With HSE06 (on a learned potential's structures, which DFT didn't relax again where its forces were small, with any size correction from that potential's own relaxations, and in HSE06's lattice), we obtain for tephroite (Mn2SiO4) a copper interstitial migration energy along the most favorable pathway (HSE06) of 0.834 eV. With a search for hops corrected in HSE06 (with a learned potential, which alone relaxed some or all structures), we obtain for MgFeSiO4 (Pnma) (ion: Cu, by: interstitial, directions: 1) a copper interstitial migration energy along the most favorable pathway (HSE06) of 0.76 eV. Calculations on monoclinic NaNiO2 with HSE06 (on a learned potential's structures, which DFT didn't relax again where its forces were small, with any size correction from that potential's own relaxations, and in HSE06's lattice) (remark: here with no correction for the supercell's size) yield a copper interstitial migration energy along the most favorable pathway (HSE06) of 0.007 eV. With a search for hops corrected in HSE06 (with a learned potential, which alone relaxed some or all structures), we obtain for Ca3Y2Si3O12 (Pnma) (ion: Cu, by: interstitial, directions: 1) a copper interstitial migration energy along the most favorable pathway (HSE06) of 1.53 eV. Calculations on rhombohedral MgZrO3 (R3c) with HSE06 (on a learned potential's structures, which DFT didn't relax again where its forces were small, with any size correction from that potential's own relaxations, and in HSE06's lattice) yield a copper interstitial migration energy along the most favorable pathway (HSE06) of 1.496 eV. With HSE06 (on a learned potential's structures, which DFT didn't relax again where its forces were small, with any size correction from that potential's own relaxations, and in HSE06's lattice), we obtain for tetragonal Ba3CoO5 (I4/mcm) (remark: here with no correction for the supercell's size) a copper interstitial migration energy along the most favorable pathway (HSE06) of 0.64 eV. Calculations on pyrochlore In2Ge2O7 (ion: Cu, by: interstitial, directions: 1) with a search for hops corrected in HSE06 (with a learned potential, which alone relaxed some or all structures) (remark: here with no correction for the supercell's size) yield a copper interstitial migration energy along the most favorable pathway (HSE06) of 1.476 eV. Calculations on M'-YTaO4 (P2/c) with HSE06 (on a learned potential's structures, which DFT didn't relax again where its forces were small, with any size correction from that potential's own relaxations, and in HSE06's lattice) yield a copper interstitial migration energy along the most favorable pathway (HSE06) of 0.594 eV. With a search for hops corrected in HSE06 (with a learned potential, which alone relaxed some or all structures), we obtain for rhombohedral Gd3YO6 (R-3) (ion: Cu, by: interstitial, directions: 1) a copper interstitial migration energy along the most favorable pathway (HSE06) of 0.905 eV. Calculations on Pr3SbO7 (Cmcm) with HSE06 (on a learned potential's structures, which DFT didn't relax again where its forces were small, with any size correction from that potential's own relaxations, and in HSE06's lattice) yield a copper interstitial migration energy along the most favorable pathway (HSE06) of 1.449 eV. With HSE06 (on a learned potential's structures, which DFT didn't relax again where its forces were small, with any size correction from that potential's own relaxations, and in HSE06's lattice), we obtain for CaGe2O5 (P-1) (remark: here with no correction for the supercell's size) a copper interstitial migration energy along the most favorable pathway (HSE06) of 1.442 eV. Calculations on zircon-type LuVO4 with HSE06 (on a learned potential's structures, which DFT didn't relax again where its forces were small, with any size correction from that potential's own relaxations, and in HSE06's lattice) yield a copper interstitial migration energy along the most favorable pathway (HSE06) of 0.055 eV. Calculations on rhombohedral NiGeO3 (R-3) with HSE06 (on a learned potential's structures, which DFT didn't relax again where its forces were small, with any size correction from that potential's own relaxations, and in HSE06's lattice) yield a copper interstitial migration energy along the most favorable pathway (HSE06) of 1.388 eV. Calculations on Hf7ZrO16 (I-4m2) with a search for hops corrected in HSE06 (with a learned potential, which alone relaxed some or all structures) yield a copper interstitial migration energy along the most favorable pathway (HSE06) of 0.993 eV. Calculations on MgMnB2O5 (P-1) with HSE06 (on a learned potential's structures, which DFT didn't relax again where its forces were small, with any size correction from that potential's own relaxations, and in HSE06's lattice) yield a copper interstitial migration energy along the most favorable pathway (HSE06) of 0.382 eV. Calculations on orthorhombic GaOF (Cmmm) (ion: Cu, by: interstitial, directions: 1) with HSE06 (on a learned potential's structures, which DFT didn't relax again where its forces were small, with any size correction from that potential's own relaxations, and in HSE06's lattice) yield a copper interstitial migration energy along the most favorable pathway (HSE06) of 0.549 eV.